Relaxed structures from a DFT study of these cases:
- an O vacancy with added 2 F near the interface of HfO2/SiO2 on Si(001)
- an O vacancy near the interface of HfO2/SiO2 on Si(001)

They can include metastable forms and reference structures, such as a clean host or a free molecule. Learned potentials proposed many of the starting structures, and made any amorphous part.

A periodic cell (F2H4Hf33O129Si122), relaxed in r2SCAN:
290
Lattice="10.8885 0 0 0 10.8885 0 1.0762 -0.3654 37.9438" pbc="T T T"
O 2.872 2.734 0.12
O 8.337 8.116 0.174
Si 9.478 9.275 0.241
Si 4.05 3.862 0.265
Si 1.609 1.739 0.399
Si 2.022 7.053 0.354
Si 4.123 9.39 0.387
Si 7.53 1.804 0.544
Si 7.218 6.976 0.476
Si 9.203 3.585 0.578
Si 0.263 8.155 1.517
Si 2.849 0.056 1.585
Si 5.695 2.788 1.627
Si 8.505 0.028 1.691
Si 3.048 5.47 1.697
Si 5.653 8.204 1.719
Si 0.121 2.774 1.832
Si 8.331 5.39 1.771
Si 4.294 1.382 2.948
Si 1.583 4.165 3.048
Si 9.808 6.8 2.972
Si 1.553 9.536 2.971
Si 7.056 9.58 3.022
Si 6.95 4.108 3.132
Si 4.364 6.811 3.103
Si 9.805 1.301 3.17
Si 2.953 2.744 4.348
Si 8.428 8.173 4.342
Si 5.652 0.034 4.359
Si 8.372 2.712 4.416
Si 0.238 5.498 4.417
Si 2.935 8.196 4.361
Si 5.668 5.472 4.504
Si 0.281 10.843 4.465
Si 4.309 9.548 5.738
Si 1.632 1.377 5.759
Si 7.005 1.37 5.759
Si 4.277 4.086 5.773
Si 9.758 4.097 5.751
Si 7.081 6.841 5.772
Si 1.594 6.852 5.76
Si 9.761 9.505 5.768
Si 2.975 0.026 7.133
Si 8.39 0.005 7.088
Si 0.243 2.732 7.104
Si 5.66 2.737 7.115
Si 2.94 5.476 7.108
Si 8.412 5.455 7.133
Si 0.231 8.168 7.138
Si 5.688 8.193 7.108
Si 4.335 1.387 8.5
Si 9.747 1.368 8.453
Si 1.596 4.114 8.463
Si 7.023 4.089 8.475
Si 4.326 6.811 8.467
Si 9.763 6.813 8.502
Si 1.597 9.537 8.476
Si 7.054 9.551 8.471
Si 5.718 0.025 9.832
Si 11.088 -0.011 9.812
Si 8.374 2.714 9.827
Si 2.985 2.793 9.826
Si 5.673 5.447 9.847
Si 11.119 5.442 9.836
Si 2.981 8.183 9.827
Si 8.396 8.188 9.849
Si 1.591 1.387 11.065
Si 7.047 1.355 11.249
Si 9.722 4.09 11.166
Si 1.6 6.815 11.163
Si 7.024 6.826 11.196
Si 4.384 9.541 11.171
Si 9.734 9.543 11.248
Si 4.349 4.109 11.271
Si 3.005 0.088 12.386
Si 11.08 2.663 12.424
Si 8.406 5.498 12.541
Si 11.155 8.176 12.539
Si 5.732 2.72 12.644
Si 2.958 5.529 12.569
Si 5.722 8.194 12.606
Si 8.351 -0.028 12.67
Si 1.553 4.029 13.709
Si 1.7 9.603 13.717
Si 4.299 1.312 13.925
Si 9.797 1.328 13.916
Si 9.806 6.825 13.921
Si 7.124 4.144 13.972
Si 4.25 6.977 13.988
Si 7.024 9.502 14.139
F 4.379 4.133 14.781
Si 0.555 0.15 15.13
Si 2.624 2.491 15.089
Si 10.985 5.178 15.083
Si 5.427 5.335 15.128
Si 8.771 2.98 15.197
Si 3.297 8.794 15.222
Si 5.118 10.41 15.238
Si 8.36 7.936 15.434
O 1.566 1.34 15.583
O 9.89 4.086 15.703
F 7.214 6.822 15.743
H 0.884 5.81 16.165
O 8.169 2.225 16.517
O 2.944 3.232 16.495
O 11.187 10.208 16.528
H 5.406 -0.046 16.636
O 5.24 5.522 16.738
O 2.503 8.658 16.685
O 8.953 8.158 16.951
Si 1.297 9.381 17.526
O 6.416 3.538 17.897
Si 7.825 2.743 18.013
Si 2.551 3.413 18.031
O 10.024 5.956 17.982
O 1.027 4.004 18.138
Si 5.311 4.699 18.12
Si 9.806 7.546 18.208
O 11.249 8.277 18.258
O 9.17 3.53 18.513
O 3.798 4.314 18.599
O 1.983 10.326 18.646
Si 10.458 4.538 18.666
O 2.692 1.987 18.755
O 7.446 1.516 18.97
O 5.96 5.589 19.306
Si 2.046 0.771 19.571
O 9 7.775 19.626
O 11.41 1.244 19.901
O 6.623 10.096 19.989
O 10.668 4.803 20.235
Si 7.493 0.568 20.264
O 9.081 0.259 20.478
Si 6.364 5.198 20.826
O 2.875 0.529 20.931
Si 10.353 1.032 21.077
O 7.801 4.536 21.117
Si 9.179 8.01 21.228
Hf 5.971 8.816 21.32
O 5.252 4.166 21.437
O 6.355 6.674 21.525
O 7.025 1.242 21.648
O 10.353 8.965 21.593
O 3.222 5.763 21.676
Hf 9.691 4.475 21.85
O 10.014 2.431 21.905
O 4.123 8.239 21.894
O 7.834 8.59 22.049
O 9.294 6.598 22.081
O 2.829 3.142 22.182
Si 3.862 4.37 22.203
O 1.525 7.703 22.168
O 11.004 0.288 22.363
Si 2.989 7.191 22.383
O 5.366 10.289 22.587
Hf 3.124 1.034 22.825
Hf 0.668 9.241 23.142
O 11.273 4.826 23.158
Hf 7.563 6.651 23.338
O 2.558 9.952 23.324
Hf 6.554 0.865 23.541
O 4.883 1.975 23.599
O 1.562 1.819 23.752
O 6.451 5.02 23.823
O 3.819 4.608 23.86
Hf 10.409 1.547 23.978
O 8.385 1.995 24.006
O 8.84 4.88 23.959
O 3.328 7.212 24.057
O 5.862 7.627 24.05
Hf 4.421 9.198 24.137
Hf 1.823 3.836 24.185
Hf 10.412 6.041 24.746
O 11.441 7.835 24.675
O 10.611 10.608 24.75
O 8.712 7.464 24.794
O 6.2 10.159 24.898
Hf 7.482 3.619 25.017
Hf 5.021 5.932 24.989
O 3.697 0.352 25.062
O 10.976 3.088 25.27
O 1.362 5.489 25.478
O 6.564 1.682 25.555
Hf 4.526 2.212 25.735
O 2.698 3.018 25.908
O 5.571 4.023 25.934
Hf 2.14 7.325 26.017
O 3.7 8.782 26.04
O 6.684 6.278 26.327
O 3.744 6.031 26.514
O 8.581 9.777 26.531
O 9.769 6.001 26.617
Hf 6.797 -0.237 26.763
Hf 8.279 7.596 26.789
Hf 10.501 10.424 26.801
O 1.435 0.782 26.855
O 7.979 3.765 26.909
O 1.264 9.127 26.875
Hf 3 10.482 26.91
O 9.905 1.458 27.036
Hf 0.921 2.722 27.166
O 4.676 0.892 27.357
O 6.475 8.82 27.558
Hf 6.494 4.923 27.896
O 9.957 7.955 28.022
O 1.931 6.912 28.077
O 7.25 1.139 28.196
O 10.372 3.92 28.207
O 2.224 3.799 28.324
Hf 8.859 2.502 28.38
O 4.889 3.669 28.452
Hf 3.363 5.479 28.497
O 8.005 6.181 28.554
Hf 9.936 5.861 28.755
O 5.209 6.392 28.852
O 2.755 9.729 28.869
O 10.602 10.341 28.882
Hf 11.708 8.519 28.981
Hf 5.583 1.884 29.208
O 0.91 1.874 29.349
O 7.284 3.478 29.406
Hf 5.751 8.333 29.391
O 5.395 10.49 29.662
O 3.713 1.512 29.898
O 11.053 6.943 30.114
Hf 2.343 2.975 30.203
O 9.264 1.889 30.275
O 2.895 5.116 30.384
O 7.368 8.21 30.368
Hf 3.591 10.368 30.522
Hf 10.886 0.498 30.589
O 9.523 4.674 30.739
O 4.388 8.475 30.887
O 0.91 9.368 30.887
O 5.837 2.507 31.236
Hf 7.915 3.251 31.396
O 1.93 0.864 31.606
O 1.041 3.694 31.653
Si 7.698 8.41 31.937
Si 10.563 4.51 31.957
O 3.488 3.384 32.073
O 7.059 4.935 32.071
Hf 11.152 7.872 32.137
O 9.159 7.85 32.2
O 9.867 0.099 32.277
O 2.382 7.215 32.256
O 7.447 9.958 32.307
Si 4.818 2.601 32.511
Hf 2.5 5.189 32.46
O 7.793 1.713 32.627
O 11.222 5.82 32.623
O 3.195 9.841 32.697
O 6.487 7.596 32.754
Si 8.393 0.252 32.919
O 4.248 1.117 32.881
O 4.712 5.948 32.944
Si 2.733 0.478 32.992
Hf 4.043 7.956 32.955
O 9.744 3.596 33.059
Si 6.362 5.943 33.09
O 5.435 3.317 33.84
O 11.189 8.726 33.924
O 1.914 0.781 34.314
O 2.424 5.203 34.421
O 8.248 0.068 34.541
O 7.177 5.841 34.501
Si 9.97 3.443 34.72
O 3.401 7.624 34.812
O 11.497 2.887 35.057
O 8.775 2.515 35.25
O 9.249 7.473 35.231
O 3.477 2.547 35.318
O 9.629 4.918 35.272
Si 1.946 1.964 35.435
Si 5.105 2.802 35.368
Si 2.43 6.459 35.437
Si 10.746 8.144 35.354
O 6.187 1.572 35.52
Si 8.477 6.066 35.463
Si 7.8 1.245 35.553
O 11.811 6.986 35.727
O 5.439 3.816 36.602
O 10.804 9.235 36.588
O 1.86 1.277 36.9
O 2.865 5.891 36.898
O 8.156 0.782 37.05
O 7.861 6 36.965
H 5.849 9.592 37.119
H 10.768 3.645 37.194
O 4.12 7.886 37.857

A periodic cell (F2H4Hf33O129Si122, charge +2), relaxed in r2SCAN:
290
Lattice="10.8885 0 0 0 10.8885 0 1.0762 -0.3654 37.9438" pbc="T T T"
O 2.835 2.761 0.184
O 8.304 8.14 0.234
Si 9.451 9.287 0.223
Si 4.021 3.877 0.251
Si 1.996 7.059 0.327
Si 1.572 1.755 0.388
Si 4.095 9.412 0.378
Si 7.505 1.819 0.52
Si 7.19 6.984 0.461
Si 9.178 3.606 0.565
Si 0.235 8.162 1.532
Si 2.817 0.072 1.6
Si 5.667 2.797 1.64
Si 8.471 0.045 1.7
Si 3.015 5.484 1.712
Si 5.618 8.216 1.723
Si 0.079 2.787 1.844
Si 8.301 5.397 1.785
Si 4.259 1.399 2.949
Si 1.546 4.177 3.042
Si 9.773 6.812 2.969
Si 1.515 9.552 2.974
Si 7.02 9.593 3.014
Si 6.912 4.122 3.139
Si 4.325 6.83 3.104
Si 9.763 1.318 3.177
Si 5.616 0.047 4.373
Si 8.33 2.728 4.443
Si 2.914 2.756 4.367
Si 0.195 5.505 4.432
Si 2.894 8.212 4.384
Si 8.388 8.185 4.356
Si 0.238 -0.034 4.483
Si 5.624 5.485 4.522
Si 4.269 9.567 5.746
Si 1.586 1.392 5.769
Si 6.961 1.378 5.771
Si 4.232 4.1 5.787
Si 9.716 4.112 5.764
Si 1.547 6.861 5.767
Si 7.038 6.854 5.78
Si 9.713 9.517 5.777
Si 8.339 0.01 7.118
Si 5.614 2.745 7.139
Si 11.084 2.744 7.133
Si 2.887 5.485 7.136
Si 5.644 8.208 7.132
Si 2.929 0.039 7.156
Si 8.369 5.471 7.159
Si 11.068 8.178 7.16
Si 4.29 1.395 8.519
Si 9.696 1.377 8.467
Si 1.537 4.13 8.491
Si 6.978 4.101 8.485
Si 4.275 6.828 8.475
Si 9.713 6.831 8.528
Si 1.542 9.553 8.483
Si 7.001 9.558 8.503
Si 11.027 -0.007 9.843
Si 2.926 8.205 9.842
Si 5.664 0.037 9.882
Si 8.327 2.724 9.854
Si 2.927 2.795 9.851
Si 5.622 5.459 9.862
Si 11.066 5.465 9.887
Si 8.342 8.193 9.897
Si 1.535 1.39 11.083
Si 9.654 4.107 11.195
Si 6.954 6.825 11.224
Si 1.559 6.856 11.191
Si 4.312 9.546 11.199
Si 7.012 1.37 11.278
Si 4.293 4.121 11.272
Si 9.676 9.555 11.284
Si 2.922 0.088 12.443
Si 11.036 2.68 12.452
Si 2.924 5.546 12.589
Si 8.289 5.458 12.6
Si 5.623 8.175 12.637
Si 11.09 8.178 12.594
Si 8.29 -0.02 12.726
Si 5.655 2.73 12.657
Si 1.502 4.091 13.698
Si 1.621 9.618 13.793
Si 4.262 1.326 13.931
Si 9.782 1.34 13.932
Si 9.703 6.796 13.915
Si 6.983 4.096 14.047
Si 4.181 6.937 14.053
Si 6.911 9.474 14.142
Si 2.634 2.595 15.057
Si 10.919 5.201 15.106
Si 8.723 2.956 15.23
F 9.648 9.532 15.195
Si 0.551 0.234 15.251
Si 5.723 5.694 15.311
Si 3.236 8.795 15.282
Si 5.056 10.428 15.275
Si 8.616 8.283 15.398
O 1.552 1.486 15.521
O 9.828 4.092 15.675
F 6.944 6.718 15.675
H 0.827 5.84 16.172
O 3.063 3.374 16.404
O 8.19 2.163 16.541
H 5.375 -0.027 16.663
O 2.478 8.657 16.742
O 0.48 10.458 16.736
O 5.071 5.435 16.761
O 8.785 7.978 16.994
Si 1.311 9.395 17.644
O 6.501 3.59 17.818
Si 7.861 2.728 18.039
Si 2.594 3.347 17.969
O 10.065 5.903 17.997
O 1.078 3.959 18.082
Si 5.314 4.636 18.158
Si 9.754 7.479 18.223
O 11.159 8.284 18.176
O 2.672 1.829 18.495
O 9.237 3.471 18.5
O 3.843 4.147 18.658
Si 10.519 4.488 18.68
O 2.025 10.182 18.853
O 7.393 1.549 19.003
O 5.948 5.562 19.309
Si 2.112 0.757 19.572
O 8.988 7.721 19.644
O 0.614 1.293 19.912
O 6.684 10.087 19.987
O 10.743 4.748 20.238
Si 7.544 0.562 20.272
O 9.153 0.305 20.378
Si 6.398 5.202 20.835
O 3.009 0.653 20.895
Si 10.403 1.056 21.054
O 7.844 4.541 21.073
Si 9.204 8.004 21.239
Hf 6.008 8.831 21.338
O 5.295 4.17 21.457
O 6.4 6.684 21.51
O 10.386 8.968 21.549
O 7.121 1.207 21.677
O 3.272 5.778 21.665
O 10.038 2.437 21.895
Hf 9.722 4.48 21.856
O 4.155 8.254 21.872
O 9.331 6.598 22.092
O 1.559 7.714 22.142
O 7.874 8.596 22.068
O 2.858 3.169 22.192
Si 3.899 4.389 22.213
O 11.025 0.29 22.339
Si 3.024 7.207 22.368
O 5.394 10.309 22.59
Hf 3.17 1.065 22.827
Hf 0.698 9.248 23.115
O 11.299 4.837 23.152
Hf 7.59 6.668 23.349
O 2.584 9.979 23.283
Hf 6.59 0.869 23.564
O 4.923 1.994 23.605
O 1.586 1.831 23.736
O 6.477 5.038 23.824
O 3.844 4.631 23.866
Hf 10.436 1.554 23.964
O 8.413 2.012 24.016
O 8.866 4.884 23.952
O 3.353 7.235 24.044
O 5.885 7.647 24.035
Hf 4.437 9.219 24.133
Hf 1.85 3.848 24.181
Hf 10.435 6.052 24.742
O 11.468 7.845 24.652
O 10.635 10.617 24.735
O 8.739 7.475 24.797
O 6.218 10.168 24.906
Hf 7.508 3.631 25.02
Hf 5.045 5.954 24.989
O 3.716 0.365 25.052
O 10.999 3.096 25.261
O 1.384 5.5 25.474
O 6.591 1.691 25.568
Hf 4.551 2.23 25.74
O 2.719 3.027 25.903
O 5.593 4.038 25.934
Hf 2.157 7.339 26.008
O 3.716 8.796 26.031
O 6.702 6.293 26.326
O 3.762 6.049 26.511
O 8.601 9.786 26.529
O 9.79 6.008 26.614
Hf 6.819 -0.232 26.771
Hf 8.298 7.606 26.791
Hf 10.519 10.44 26.786
O 1.45 0.795 26.85
O 7.996 3.776 26.914
O 1.276 9.137 26.866
Hf 3.016 10.497 26.9
O 9.92 1.472 27.032
Hf 0.932 2.734 27.153
O 4.687 0.904 27.359
O 6.497 8.824 27.563
Hf 6.505 4.932 27.893
O 9.972 7.958 28.025
O 1.936 6.917 28.07
O 7.264 1.142 28.206
O 10.386 3.926 28.212
O 2.236 3.804 28.321
Hf 8.871 2.51 28.376
O 4.899 3.673 28.445
Hf 3.37 5.487 28.485
O 8.02 6.185 28.554
Hf 9.951 5.869 28.747
O 5.217 6.398 28.852
O 2.766 9.731 28.858
O 10.615 10.349 28.874
Hf 0.832 8.529 28.969
Hf 5.591 1.89 29.201
O 0.918 1.879 29.353
O 7.288 3.481 29.407
Hf 5.761 8.337 29.386
O 5.396 10.487 29.658
O 3.723 1.517 29.909
O 11.061 6.956 30.121
Hf 2.35 2.981 30.195
O 9.267 1.895 30.28
O 2.898 5.132 30.38
O 7.375 8.216 30.371
Hf 3.591 10.371 30.511
Hf 10.89 0.505 30.579
O 9.524 4.677 30.747
O 4.394 8.478 30.893
O 0.928 9.379 30.882
O 5.848 2.505 31.243
Hf 7.92 3.254 31.385
O 1.936 0.874 31.612
O 1.05 3.706 31.654
Si 7.701 8.422 31.937
Si 10.57 4.52 31.956
O 3.495 3.397 32.07
O 7.065 4.937 32.08
Hf 11.152 7.88 32.112
O 9.161 7.865 32.218
O 9.875 0.099 32.279
O 2.383 7.23 32.262
O 7.445 9.97 32.313
Hf 2.504 5.202 32.439
Si 4.821 2.611 32.504
O 11.224 5.831 32.626
O 7.807 1.729 32.651
O 3.209 9.854 32.707
O 6.491 7.605 32.759
Si 8.401 0.26 32.911
O 4.248 1.142 32.919
O 4.712 5.957 32.945
Hf 4.05 7.97 32.939
Si 2.739 0.489 32.991
O 9.759 3.606 33.071
Si 6.361 5.953 33.081
O 5.428 3.335 33.843
O 11.2 8.725 33.924
O 1.914 0.79 34.318
O 2.415 5.203 34.418
O 8.256 0.073 34.544
O 7.17 5.849 34.506
Si 9.971 3.453 34.716
O 3.409 7.631 34.823
O 11.492 2.901 35.089
O 8.784 2.527 35.28
O 9.626 4.923 35.294
O 9.249 7.479 35.261
Si 10.752 8.143 35.338
Si 1.94 1.974 35.424
O 3.474 2.552 35.361
Si 5.099 2.809 35.352
Si 8.473 6.069 35.448
Si 2.43 6.466 35.412
Si 7.799 1.257 35.532
O 6.186 1.59 35.534
O 11.82 7.002 35.762
O 5.421 3.819 36.612
O 10.785 9.239 36.591
O 1.839 1.288 36.906
O 2.862 5.888 36.892
O 8.13 0.786 37.049
O 7.851 6.006 36.964
H 5.817 9.62 37.115
H 10.771 3.695 37.205
O 4.084 7.909 37.885

A periodic cell (F2H4Hf33O129Si122), relaxed in r2SCAN:
290
Lattice="10.8885 0 0 0 10.8885 0 1.0762 -0.3654 37.9438" pbc="T T T"
O 2.848 2.737 0.127
O 8.309 8.121 0.179
Si 9.456 9.273 0.245
Si 4.03 3.86 0.271
Si 1.586 1.74 0.402
Si 1.998 7.052 0.357
Si 4.094 9.393 0.397
Si 7.507 1.803 0.549
Si 7.194 6.977 0.477
Si 9.175 3.585 0.585
Si 0.235 8.15 1.523
Si 2.818 0.056 1.596
Si 5.669 2.784 1.634
Si 8.478 0.025 1.696
Si 3.023 5.469 1.702
Si 5.623 8.2 1.722
Si 0.093 2.772 1.835
Si 8.3 5.39 1.779
Si 4.263 1.383 2.957
Si 9.775 6.8 2.978
Si 1.519 9.536 2.981
Si 7.024 9.58 3.025
Si 6.917 4.108 3.141
Si 1.552 4.166 3.051
Si 4.333 6.811 3.111
Si 9.774 1.302 3.176
Si 8.393 8.173 4.347
Si 5.618 0.031 4.365
Si 2.918 2.745 4.355
Si 8.338 2.711 4.425
Si 0.203 5.495 4.423
Si 2.901 8.194 4.37
Si 5.633 5.472 4.516
Si 0.245 10.842 4.476
Si 4.272 9.549 5.747
Si 1.595 1.38 5.768
Si 6.968 1.367 5.766
Si 4.237 4.086 5.785
Si 9.722 4.098 5.759
Si 7.047 6.843 5.783
Si 1.553 6.852 5.767
Si 9.718 9.505 5.777
Si 2.936 0.027 7.142
Si 8.345 0 7.102
Si 0.202 2.732 7.115
Si 5.621 2.732 7.122
Si 2.892 5.474 7.119
Si 8.378 5.458 7.144
Si 5.651 8.196 7.118
Si 11.075 8.167 7.146
Si 4.298 1.383 8.512
Si 9.705 1.365 8.461
Si 1.543 4.119 8.483
Si 6.985 4.088 8.477
Si 4.28 6.815 8.469
Si 9.723 6.818 8.522
Si 1.548 9.543 8.479
Si 7.009 9.549 8.496
Si 11.035 -0.017 9.826
Si 8.335 2.715 9.83
Si 2.934 2.783 9.829
Si 5.628 5.447 9.839
Si 2.934 8.193 9.823
Si 5.673 0.026 9.863
Si 11.075 5.454 9.87
Si 8.351 8.184 9.876
Si 1.541 1.384 11.074
Si 9.662 4.092 11.185
Si 1.567 6.846 11.183
Si 6.961 6.814 11.207
Si 4.315 9.54 11.188
Si 7.023 1.361 11.265
Si 4.299 4.11 11.257
Si 9.685 9.545 11.274
Si 2.93 0.078 12.415
Si 11.041 2.672 12.427
Si 5.663 2.72 12.629
Si 2.933 5.533 12.566
Si 8.296 5.453 12.567
Si 5.63 8.163 12.609
Si 11.102 8.175 12.573
Si 8.303 -0.025 12.704
Si 1.514 4.074 13.687
Si 1.63 9.618 13.788
Si 4.271 1.316 13.912
Si 9.793 1.337 13.928
Si 9.71 6.788 13.896
Si 6.993 4.088 14.025
Si 4.194 6.922 14.037
Si 6.92 9.462 14.119
Si 2.649 2.575 15.028
Si 10.921 5.189 15.07
Si 0.563 0.235 15.221
Si 8.73 2.96 15.193
Si 3.25 8.781 15.247
F 9.653 9.518 15.212
Si 5.061 10.407 15.242
Si 5.735 5.682 15.274
Si 8.615 8.269 15.367
O 1.57 1.481 15.541
O 9.83 4.093 15.684
F 6.947 6.706 15.681
H 0.82 5.829 16.147
O 3.087 3.357 16.389
O 8.199 2.172 16.525
H 5.368 -0.05 16.636
O 5.095 5.412 16.742
O 2.492 8.654 16.728
O 0.485 10.466 16.728
O 8.785 7.962 16.982
Si 1.321 9.394 17.605
Si 2.612 3.337 17.939
O 6.513 3.574 17.861
Si 7.882 2.719 18.015
O 10.079 5.901 18.013
O 1.095 3.946 18.083
Si 5.321 4.629 18.136
Si 9.765 7.481 18.194
O 11.168 8.287 18.168
O 2.688 1.828 18.501
O 9.251 3.461 18.511
O 3.852 4.141 18.65
Si 10.536 4.477 18.658
O 2.025 10.171 18.844
O 7.436 1.529 18.989
O 5.94 5.562 19.304
Si 2.116 0.744 19.548
O 9.007 7.723 19.637
O 0.62 1.285 19.909
O 6.695 10.082 19.989
O 10.758 4.725 20.231
Si 7.558 0.558 20.262
O 9.161 0.283 20.411
Si 6.398 5.193 20.817
O 3.003 0.642 20.889
Si 10.419 1.045 21.052
O 7.846 4.54 21.079
Si 9.213 7.993 21.226
Hf 6.018 8.815 21.32
O 5.301 4.16 21.456
O 6.397 6.67 21.509
O 10.383 8.96 21.575
O 7.118 1.208 21.665
O 3.277 5.772 21.666
Hf 9.734 4.471 21.832
O 10.05 2.424 21.901
O 4.165 8.248 21.884
O 9.342 6.587 22.086
O 1.566 7.707 22.147
O 7.877 8.577 22.059
O 2.86 3.164 22.191
Si 3.905 4.381 22.208
O 11.053 0.285 22.339
Si 3.031 7.199 22.37
O 5.413 10.291 22.583
Hf 3.17 1.055 22.809
Hf 0.707 9.243 23.119
O 11.304 4.826 23.151
Hf 7.597 6.649 23.335
O 2.597 9.97 23.285
Hf 6.597 0.861 23.549
O 4.926 1.978 23.594
O 1.597 1.824 23.739
O 6.483 5.024 23.824
O 3.852 4.621 23.863
Hf 10.446 1.549 23.958
O 8.421 1.999 24.014
O 8.872 4.875 23.954
O 3.36 7.224 24.047
O 5.894 7.631 24.039
Hf 4.45 9.207 24.126
Hf 1.857 3.84 24.179
Hf 10.441 6.044 24.736
O 11.474 7.839 24.656
O 10.642 10.61 24.733
O 8.741 7.464 24.791
O 6.23 10.159 24.9
Hf 7.516 3.621 25.017
Hf 5.054 5.942 24.988
O 3.728 0.354 25.056
O 11.008 3.084 25.261
O 1.39 5.493 25.471
O 6.596 1.682 25.558
Hf 4.557 2.215 25.732
O 2.729 3.019 25.902
O 5.601 4.026 25.934
Hf 2.166 7.33 26.009
O 3.725 8.787 26.029
O 6.709 6.285 26.328
O 3.77 6.038 26.509
O 8.61 9.778 26.526
O 9.798 6.004 26.61
Hf 6.827 -0.235 26.765
O 1.462 0.785 26.846
Hf 8.307 7.597 26.786
Hf 10.529 10.43 26.788
O 8.006 3.769 26.91
O 1.288 9.129 26.866
Hf 3.028 10.486 26.902
O 9.93 1.462 27.034
Hf 0.944 2.724 27.157
O 4.7 0.896 27.355
O 6.501 8.825 27.56
Hf 6.516 4.924 27.894
O 9.981 7.954 28.021
O 1.953 6.914 28.07
O 7.274 1.14 28.2
O 10.397 3.922 28.204
O 2.246 3.799 28.318
Hf 8.883 2.504 28.379
O 4.911 3.672 28.448
Hf 3.384 5.48 28.491
O 8.03 6.181 28.55
Hf 9.962 5.862 28.751
O 5.229 6.395 28.849
O 2.778 9.731 28.863
O 10.626 10.342 28.872
Hf 0.841 8.521 28.975
Hf 5.602 1.886 29.207
O 0.928 1.875 29.344
O 7.303 3.478 29.404
Hf 5.765 8.336 29.388
O 5.412 10.495 29.663
O 3.73 1.516 29.895
O 11.076 6.945 30.112
Hf 2.358 2.978 30.199
O 9.284 1.891 30.274
O 2.908 5.121 30.378
O 7.38 8.209 30.366
Hf 3.607 10.373 30.519
Hf 10.902 0.498 30.582
O 9.538 4.676 30.736
O 4.403 8.479 30.887
O 0.926 9.37 30.883
O 5.851 2.511 31.237
Hf 7.93 3.254 31.394
O 1.944 0.867 31.601
O 1.054 3.698 31.65
Si 7.71 8.41 31.935
Si 10.576 4.514 31.955
O 3.501 3.388 32.067
O 7.069 4.936 32.069
Hf 11.164 7.877 32.134
O 9.171 7.848 32.195
O 9.88 0.097 32.272
O 2.393 7.221 32.254
O 7.461 9.958 32.306
Si 4.829 2.606 32.51
Hf 2.513 5.193 32.455
O 7.808 1.713 32.622
O 11.234 5.824 32.62
O 3.207 9.845 32.697
O 6.499 7.597 32.753
Si 8.407 0.252 32.915
O 4.257 1.123 32.881
O 4.72 5.951 32.938
Si 2.743 0.483 32.99
Hf 4.053 7.961 32.955
O 9.754 3.602 33.057
Si 6.37 5.944 33.086
O 5.437 3.323 33.843
O 11.19 8.728 33.924
O 1.916 0.784 34.308
O 2.432 5.204 34.416
O 8.257 0.071 34.539
O 7.177 5.839 34.5
Si 9.973 3.446 34.719
O 3.408 7.623 34.811
O 11.498 2.89 35.058
O 8.777 2.518 35.246
O 9.248 7.472 35.231
O 3.477 2.544 35.32
O 9.63 4.92 35.273
Si 1.945 1.964 35.433
Si 5.104 2.802 35.369
Si 2.432 6.459 35.434
Si 10.745 8.144 35.353
Si 7.802 1.248 35.548
O 6.189 1.573 35.513
Si 8.476 6.065 35.463
O 11.813 6.987 35.721
O 5.43 3.81 36.611
O 10.794 9.229 36.593
O 1.849 1.275 36.897
O 2.857 5.889 36.898
O 8.148 0.786 37.048
O 7.853 5.998 36.962
H 5.818 9.601 37.131
H 10.738 3.644 37.2
O 4.087 7.893 37.864
